An In atom (bonded to 6 O; 3.59 Å from the defect) at an O vacancy holding one H (charge +1; as H on metal; the missing O was bonded to 2 In, 1 Ga and 1 Zn; nearest metals Ga at 1.8 Å, In at 2.2 Å, In at 2.3 Å, Zn at 2.4 Å and In at 3.6 Å) in amorphous InGaZnO4 generated with a cooling rate of 270 K/ps was studied in HSE06 on r2SCAN geometries (remark: such values missed their lab check, which had only other elements; a learned potential made the glass), where its ¹¹⁵In nuclear quadrupole coupling constant (C_Q) equals 101 MHz.